- bare ruthenium(0001), HfI4 adsorbed on a full inhibitor layer of 3-hexyne (bound by hexyne → C6H9* + ½ H2; 3.2 per nm²), cell footprint 1.57 nm²: transition-state theory on r²SCAN+rVV10 (remark: not checked against measurements; with estimated vibrations) log10 of the rate coefficient for molecular desorption in s⁻¹ at 150 °C 12.1
- N-MoF5* on amorphous Si3N4 (4.3 NH2 nm⁻², 4.3 NH nm⁻²) formed from MoF6 and N-H* by HF elimination, H2 adsorbed, cell footprint 1.16 nm²: transition-state theory on rev-vdW-DF2//r²SCAN+rVV10 (remark: not checked against measurements; one patch of a glass that a learned potential made; the precursor's own reaction is doubtful; the slab has a lower form) log10 of the rate coefficient for molecular desorption in s⁻¹ at 150 °C 12.6, log10 of the rate coefficient for molecular desorption in s⁻¹ at 250 °C 12.6, log10 of the rate coefficient for molecular desorption in s⁻¹ at 350 °C 12.6, log10 of the rate coefficient for molecular desorption in s⁻¹ at 450 °C 12.6
- clean C54-TiSi2(001) surface, tricarbonyl(trimethylenemethane)ruthenium adsorbed on a full inhibitor layer of pyridine (bound by pyridine → C5H4N* + H*; 3.8 per nm²), less one molecule per cell,, cell footprint 1.57 nm²: transition-state theory on rev-vdW-DF2//r²SCAN+rVV10 (remark: not checked against measurements; the slab has a lower form; with estimated vibrations) log10 of the rate coefficient for molecular desorption in s⁻¹ at 150 °C 12.1
- amorphous SiO2 film surface with an areal OH density of 4.1/nm², MoO2Br2 adsorbed on a full inhibitor layer of (dimethylamino)trimethylsilane (bound by SiMe3(NMe2) + H* → SiC3H9* + C2H7N; 2.8 per nm²), less one molecule per cell,, cell footprint 1.45 nm²: transition-state theory on ωB97M-V//r²SCAN+rVV10 (remark: not checked against measurements; one patch of a glass that a learned potential made; the slab has a lower form; with estimated vibrations) log10 of the rate coefficient for molecular desorption in s⁻¹ at 250 °C 12.8
- bare Mo(110), tetrakis(dimethylamido)hafnium adsorbed on a full inhibitor layer of trimethoxy(propyl)silane (bound by Si(nPr)(OMe)3 → SiC5H13O2* + CH2O* + ½ H2; 2.0 per nm²), less one molecule per cell,, 1.54 nm² cell: transition-state theory on r²SCAN+rVV10 (remark: not checked against measurements; with estimated vibrations) log10 of the rate coefficient for molecular desorption in s⁻¹ at 150 °C 10.7
- amorphous HfO2 (6.7 OH/nm²) after dissociative adsorption of MoF6 to MoF5* and F* (one surface O transferred to Mo in the relaxed product), H2 adsorbed, cell footprint 1.19 nm²: transition-state theory on optB88-vdW//r²SCAN+rVV10 (remark: not checked against measurements; one patch of a glass that a learned potential made; the precursor's own reaction is doubtful) log10 of the rate coefficient for molecular desorption in s⁻¹ at 250 °C 13.0, log10 of the rate coefficient for molecular desorption in s⁻¹ at 350 °C 13.0, log10 of the rate coefficient for molecular desorption in s⁻¹ at 450 °C 12.9
- amorphous Al2O3 with a surface F density of 7.2 nm⁻², full inhibitor layer of (dimethylamino)trimethylsilane (bound by SiMe3(NMe2) → SiMe3(NMe2)*), 1.11 nm² periodic slab, molecular surface concentration 0.9 nm⁻²: transition-state theory on rev-vdW-DF2//r²SCAN+rVV10 (remark: r2SCAN+rVV10 missed its lab check on layers' densities and losses; one more molecule would fit; one patch of a glass that a learned potential made; the slab has a lower form) log10 of the rate coefficient for molecular desorption in s⁻¹ at 150 °C 0.7, log10 of the rate coefficient for molecular desorption in s⁻¹ at 250 °C 4.3, log10 of the rate coefficient for molecular desorption in s⁻¹ at 350 °C 6.8, log10 of the rate coefficient for molecular desorption in s⁻¹ at 450 °C 8.6
- bare tungsten(110), H2 adsorbed on a full inhibitor layer of trimethoxy(propyl)silane (bound by Si(nPr)(OMe)3 → SiC5H13O2* + CH2O* + ½ H2; 2.0 per nm²), cell footprint 1.48 nm²: transition-state theory on rev-vdW-DF2//r²SCAN+rVV10 (remark: r2SCAN+rVV10 missed its lab check on layers' densities and losses; the reference surface relaxed to a lower form) log10 of the rate coefficient for molecular desorption in s⁻¹ at 150 °C 12.0, log10 of the rate coefficient for molecular desorption in s⁻¹ at 250 °C 12.0, log10 of the rate coefficient for molecular desorption in s⁻¹ at 350 °C 11.9, log10 of the rate coefficient for molecular desorption in s⁻¹ at 450 °C 11.8